Calculated properties

crystal  symmetry  case  method  remark  result
rock-salt LaTe  Fm-3m  -  PBEsol  -  elastic stiffness coefficient c44 7.75 GPa; Poisson's ratio from the Hill-averaged bulk and shear moduli 0.335
lead mercury sulfide PbHg4S5  Imm2, no. 44  +2% biaxial strain in the (100) plane  LDA  -  effective mass of electrons 0.41 mₑ
magnesium titanium oxide MgTi2O4  I4/mmm, no. 139  -  SevenNet-0 (machine-learned potential)  -  formation energy -2.24 eV per atom
PtCuAl  P3m1  -  EAM (force field)  doubtful: it relaxed to a cell whose proportions differ from the given one's by over 8%  bulk modulus K 147 GPa
layered LiCoO2  R-3m, no. 166  +1.5% uniaxial strain along [0001], other dimensions held  GW (G0W0@PBE)  -  theoretical E_g (direct) 1.907 eV
Na2PtGeO4  P-3m1  on the lattice of Na2NiGeO4  PBEsol  -  ⟨d_NN⟩ 2.050 angstrom; average nearest-neighbor distance at the 6-coordinate Pt site 2.045 angstrom
hafnium titanium tin oxide Hf2TiSnO8  P-42m, no. 111  -  HSE03  -  theoretical energy gap 4.52 eV
hafnium titanium vanadium nitride HfTi3VN5  Cm, no. 8  +1% biaxial strain in the (100) plane  PBE  -  theoretical energy gap 0.00 eV